First-principles data

crystal; symmetry; theory; hole mass (harmonic mean over directions) [m_e]
WTe2; P-6m2; r2SCAN+rVV10; 0.587